Computed values

| formula | symmetry | case | method | remark | result |
|---|---|---|---|---|---|
| CH₃C(CH₂)N* → CH₃CN* + CH₂* on Co-precovered, Si-terminated CoSi₂(111) (2.7 Co/nm²) | - | 1.12 nm² cell | r²SCAN+rVV10//rev-vdW-DF2 | not checked against measurements; may include the slab's own magnetism | ΔE_r (each adsorbed species calculated separately) 0.71 eV |
| Si(110) covered with hydrogen except at the reacting site | - | band of the Si-H stretch of SiH bonded to Ge and two Si (one mode per cell) at the reacting site after the step Br* + H* → HBr(g) (at two bonded surface atoms (Ge-Br and Ge-H)), 1.3 nm² cell | rev-vdW-DF2 | the product may have lower forms | average interatomic distance in the bonds that stretch 1.511 Å |
| amorphous SiOₓ with x = 1.5 (modelled as Si44O66) | - | reaction Si-O + H2 → Si-H + H-O of one molecule with one Si-O bond, at one 1.65 Å bond picked for a low product, with the attacked Si bonded to 2 O and 2 Si, and the leaving O to 2 Si at an angle of 153° to the bond | r²SCAN on r²SCAN+rVV10 geometries | the same calculation in r2SCAN+rVV10 missed its lab check on reaction energies; the glass is a bond-switching model | E(product) − E(empty glass) − E(free molecule) 0.70 eV |
| clean Mo(110) | - | band of the antisymmetric deformation of CH3 bonded to Pt (mixed with the antisymmetric deformation of CH3 bonded to two Mo and Pt; 2 modes per cell) at the reacting site after the step Pt(MeCp)Me3 → Pt(MeCp)Me2* + Me*, 1.1 nm² cell | r²SCAN+rVV10 | such values missed their lab check in r2SCAN+rVV10; other bonds also changed, which the equation doesn't show; the product may have lower forms | position of the band's lowest-lying mode in the harmonic approximation 1439 cm-1; highest harmonic normal-mode frequency within the band 1460 cm-1 |
| wurtzite GaN | - | Li–Mg defect pair (Li_Ga–Mg_Ga), net spin 2 μB at charge -1 and 1 μB at charge -2 | r²SCAN | the pair isn't bound at some charges | mass-weighted lattice relaxation ΔQ between the -1 and -2 charge states 0.75 amu^½ Å; largest shift in atomic position between the relaxed -1 and -2 charge states 0.07 Å |
| amorphous In-Ga-Zn-O (In:Ga:Zn = 2:1:2) | - | O atom (bonded to 3 In and 1 Zn; 3.31 Å from the defect) at an O vacancy (charge +2; the missing O was bonded to 2 In, 1 Ga and 1 Zn; nearest metals Ga at 2.1 Å, Zn at 2.4 Å, In at 2.4 Å, In at 2.7 Å and Ga at 3.0 Å) | r²SCAN | such values missed their lab check; a learned potential made the glass; includes a lasting rearrangement of the glass; the sign means little, as η is near 1 | ¹⁷O C_Q 1.50 MHz; EFG asymmetry parameter η 0.97 |
| amorphous phase of La₂Si₂O₇ | - | reaction Si-O + H2 → Si-H + H-O of one molecule with one Si-O bond, at one 1.59 Å bond picked for a low transition state, with the attacked Si bonded to 4 O, and the leaving O to 1 Si and 2 La at angles of 94° and 114° to the bond | r²SCAN+rVV10 | a learned potential made the glass | zero-point correction ΔE_ZPE for the intact molecule adjacent to the bond before reaction (vs. isolated molecule and pristine glass) 0.12 eV |
| Cu2O | Pn-3m | Na on Cu's site next to Zn on Cu's site, charge +1, atom: Na with 2 O at 2.11 to 2.12 Å, part of the defect | r²SCAN ΔSCF | such values missed their lab check, which had only other elements | Na 1s core-level binding energy shift relative to substitutional Na on the Cu site in charge state 0 0.56 eV; initial-state contribution to the Na 1s core-level shift relative to substitutional Na on the Cu site in charge state 0 0.54 eV; final-state relaxation contribution to the Na 1s BE shift (reference: Na on the Cu sublattice at charge 0) 0.02 eV |
| wurtzite AlN | P6₃mc | O–Zr defect pair (O_N–Zr_Al), charge +1, spin 1/2, about Cs symmetry, nucleus: Zr with 4 N at 2.04 to 2.69 Å and 1 O at 2.20 Å, part of the defect and with the most spin | r²SCAN on HSE06 geometries | - | net unpaired spin inside the atomic Voronoi polyhedron 0.638 electrons |
| neutral In–As bond hydrolysis in In(OH)₂(H₂O)–AsH₂ (InAs cluster model) in water | - | 6 further explicit waters, in pure water, hydrolysis | LC-ωPBE-D3(BJ)/SMD//B3LYP-D4 | this method missed its lab check; includes the metal's uptake of water; the metal may hold too few waters | Gibbs free energy of the reactant complex relative to the separated reactants at 25 °C -18.7 kJ/mol; ΔG‡(TS1) vs. separated reactants, 2 H transfers, 25 °C 66.1 kJ/mol; free energy ΔG of the uncleaved intermediate (no group other than water added to the metal) measured from the separate reactants at 25 °C 8.0 kJ/mol; G(TS2) − G(separated reactants) for the In–As bond-breaking step at 25 °C 22.3 kJ/mol; Gibbs free energy change from the separated reactants to the product complex at 25 °C 22.8 kJ/mol |
| amorphous SiO₂ with an areal OH density of 4.1 groups/nm² | - | reaction O-H* + O-ZnCl* → (O)2Zn* + HCl (later ligand exchange; following O-H* + ZnCl2 → O-ZnCl* + HCl; the grafted Zn is bonded to one O and one OH of the surface), 1.45 nm² cell | ωB97M-V//r²SCAN+rVV10 | not checked against measurements; one patch of a glass that a learned potential made | ΔE_r at the best site identified, products at infinite separation 1.75 eV |
| short-circuited RuAl(110)/Hf₀.₅Zr₀.₅O₂(001)/RuAl(110) capacitor with a ferroelectric Pca2_1 film | - | 8 cation planes thick, ordered alloy, CsCl-type RuAl strained to fit the film, abrupt single-domain model, polarization counted from cubic fluorite, with 1/2 N added for each outermost cation at its top interface, at the top electrode | PBEsol with a finer k-mesh on r²SCAN+rVV10 geometries | the same calculation in r2SCAN+rVV10 missed its lab check; includes any change in the interface's bonding | switching-induced shift of the electron injection barrier (P away from minus toward the electrode) 0.33 eV |
| reaction Ni(EtCp)2* → Ni(EtCp)* + (EtCp)* on Al-terminated NiAl(100) | - | - | optB88-vdW//rev-vdW-DF2 | the same calculation in rev-vdW-DF2 missed its lab check; DFT didn't follow the whole path | intrinsic activation energy of the surface step, from the adsorbed reactant 0.33 eV; saddle-point energy with respect to the gaseous reactant -2.07 eV |
| dissociation of adsorbed SiIN(CH₃)₂ into adsorbed SiN(CH₃)₂ and I on Si/Ti-terminated C54 TiSi₂(131) (a < b < c setting) | - | - | harmonic transition-state theory on RPBE//rev-vdW-DF2 | a bond is so stretched that an adsorbate may be little more than its pieces | log10 k_fwd (s⁻¹) at 200 °C 8.7; log10 k_fwd (s⁻¹) at 300 °C 9.4; log10 k_fwd (s⁻¹) at 400 °C 9.9 |
| aqueous-phase association [ReO₃(OH)(H₂O)] + H₃PO₄ ⇌ [ReO₃(H₂PO₄)(H₂O)₂] | - | ligand, in any protonation state: phosphate | PBE0-D3(BJ)/SMD//B3LYP-D4 with 12 explicit outer waters | not checked against measurements, and ωB97M-V/SMD's mean absolute error on binding constants is 2.5 log units; a species may have a lower form | logarithm of the equilibrium constant (log_10 K) at 25 °C -1.5 |
| amorphous indium gallium oxide with an atomic In:Ga ratio of 2:1 | - | O atom (neighbours In at 2.04 Å (which has 5 O), In at 2.15 Å (6 O), In at 2.31 Å (6 O)), defect-free, quenched sample 3, 1 eV broadening, energy scale calibrated to ZnO's measured peak | LAK with a full core hole on r²SCAN geometries | such values missed their lab check; a learned potential made the glass | oxygen K-edge XAS onset (0.25 Mb cross-section threshold) 530.85 eV; center of mass of the O K-edge XAS spectrum between 528 and 548 eV 538.18 eV; O K-edge XANES peak energy (peak 1 of 3) 532.9 eV; hν at the 2nd of 3 O K-edge absorption maxima 536.5 eV; O K-edge XANES peak position (peak 3 of 3) 539.3 eV |
| a single Pd adatom at a close-packed step of Ta(110) | - | - | transition-state theory on RPBE with PBEsol's prefactor | the same calculation in r2SCAN+rVV10 missed its lab check on barriers; the prefactor is assumed, and may be tenfold off | rate constant k(25 °C) per path for descent of the step by the exchange mechanism 4.2e-08 s⁻¹; rate constant k(100 °C) per path for descent of the step by the exchange mechanism 0.00036 s⁻¹; rate constant k(250 °C) per path for descent of the step by the exchange mechanism 11 s⁻¹; rate constant k(400 °C) per path for descent of the step by the exchange mechanism 3300 s⁻¹ |
| vapor-phase MnBr(CO)₃ splitting into neutral MnBr(CO)₂ and CO fragments | - | - | CCSD(T)//ωB97X-D3(BJ) | not checked against measurements; some of this molecule's thresholds have a large triples correction | dissociation energy at 0 K 1.23 eV |
| addition WO₂Cl₂(g) + H₂S(g) → WO(OH)(SH)Cl₂(g) | - | - | transition-state theory with Eckart tunneling on r²SCAN-D4//ωB97X-D3(BJ) | not checked against measurements; may be far slower at low pressure | decadic logarithm of the reaction rate constant in cm³ per molecule per second at 100 °C in the high-pressure limit -20.5; decadic logarithm of the reaction rate constant in cm³ per molecule per second at 200 °C in the high-pressure limit -19.2; decadic logarithm of the reaction rate constant in cm³ per molecule per second at 300 °C in the high-pressure limit -18.2; decadic logarithm of the reaction rate constant in cm³ per molecule per second at 400 °C in the high-pressure limit -17.5 |
| second intermediate formed when F⁻ cleaves the Si–N bond of the silicon nitride cluster model SiF₃–NHSiH₃ in water | - | 6 further explicit waters, etchant at 1 mol/L, associative path; at this point: adduct | B3LYP-D4/C-PCM | - | Si–N distance to the leaving group 1.832 Å; silicon–oxygen distance in the new bond 1.904 Å; angle between the newly formed bond and the leaving-group bond 92 degrees |
| MgAl2O4 spinel | Fd-3m | Zr on Mg's site, with the pure elements as reservoirs | r²SCAN with HSE06 band edges | not checked against measurements | E_form (E_F at midgap) 0.17 eV; favored charge state for the Fermi level at the gap center 2 e |
| gas-phase reaction CHCCHCCO → CHCCCCO + H | - | - | a collision-limit estimate on ωB97M(2)//PBE0-D3(BJ) with Lindemann falloff | not checked against measurements | upper-limit log10 k (k in s⁻¹) at 300 °C with 100 Pa of N₂ as bath gas -15.1 |
| O vacancy near the Al₂O₃/As-terminated GaAs(001) interface | - | 1.8 Å into the amorphous Al2O3 from interface 1, the upper As-terminated (001) face of GaAs against Al2O3, total charge 0, reaction: the O vacancy + H2 → 2 H on its cations | r²SCAN | one path at one site in one model; only H's modes are counted; not checked against measurements | ZPE correction to the forward barrier (H) -0.021 eV; forward-barrier shift from zero-point motion with deuterium -0.015 eV; ZPE correction to the reverse activation energy (H) -0.078 eV; zero-point vibrational energy correction to the reverse activation barrier, deuterium isotope -0.055 eV; zero-point energy of the products minus that of the reactants, with hydrogen 0.057 eV; reaction ZPE change, products minus reactants, with D 0.040 eV |
| NH₂ adsorbed on Al-terminated D023-ZrAl₃(110) | - | - | r²SCAN+rVV10//rev-vdW-DF2 | the same calculation in rev-vdW-DF2 missed its lab check | E_f (vs. NH₃(g), H₂(g)) -1.63 eV |